Computed values

According to r2SCAN+rVV10, Rb substituting for K in KAu4Sn2 (I4/mcm) (1 in 4) (remark: doubtful) has an electronic DOS in a window of about ±0.4 eV centered on the Fermi energy of 0.329 states/eV per atom. According to DFT (LDA), Ni2GeSi(100) (No. 31) (film thickness 5.0 Å) has a vacuum work function of 4.60 eV. At the DFT (LDA) level, a neutral vanadium vacancy in VSnO4 (No. 65) (cell size N_atoms = 24) shows a DOS spin polarization near EF of -57.71 %, a net spin magnetization integrated over the cell of 1 Bohr magnetons and a highest spin magnetic moment among all atomic sites of 0.451 Bohr magnetons. According to r2SCANh, hafnium-site niobium (site 1 of 2) in Hf3ZrO8 (No. 38) (sublattice concentration 1/6) has a calculated largest energy gap near the Fermi level of 3.264 eV, a calculated energy of the lowest unoccupied state relative to the highest occupied state of 1.352 eV, a net spin magnetization integrated over the cell of 1 Bohr magnetons and a highest spin magnetic moment among all atomic sites of 0.778 Bohr magnetons. At the PBE+D3(BJ) level, a sheet of InGaSSe (No. 156) (2L) shows a mean NN distance of 2.510 Å, a geometric thickness (center to center of the outermost atoms) of 13.08 Å and a mean interlayer distance of 8.158 Å. According to DFT-PBE, the (010) surface of orthorhombic NiGe (Pnma) (6.9 Å film) has a specific surface energy of 1.40 J m⁻². At the rev-vdW-DF2 level, a sheet of CdCl2 (R-3m) (2 layers) (remark: doubtful) shows a direction-averaged hole mass mh (harmonic mean) of 1.133 mₑ. At the SCC-DFTB (tight binding) level, hcp silver(0001) (No. 194) (film thickness 4.7 Å) shows an electronic DOS in a window of about ±0.2 eV centered on the Fermi energy of 0.345 states/eV per atom.